| Compound | Symmetry | System | Theory | Result |
|---|---|---|---|---|
| Ge1 S3 Y4 | R-3m, rhombohedral | - | DFT-PBEsol | theoretical E$_g$ 0.00 eV |
| Mg1 Mo2 O4 | Fd-3m, cubic | - | r2SCAN+U | modulus of rigidity (G) 43 GPa; Young modulus 118 GPa |
| KTi12Se16 | P-1 | - | DFT-r2SCAN | B$_0$ 53 GPa |
| Ge1 Mg1 Pt2 | Cmcm, orthorhombic | - | r2SCAN+rVV10 | formation energy -0.64 eV/atom |
| Er1 Mg3 Ni8(01-18) | R3m, rhombohedral | no spin | DFT-r2SCAN | surface energy σ 1.91 J m-2 |
| BiGeSe | C2/m | (100) surface | r2SCAN+rVV10 | ionization potential 4.42 eV |
| Ag2 Cu1 O4 P1 | P1, triclinic | - | DFT-HSE06 | theoretical E$_g$ 1.63 eV |
| FeCo3Al2 | P-3m1 | (10-12) surface | DFT-r2SCAN | surface energy σ 2.39 J m-2 |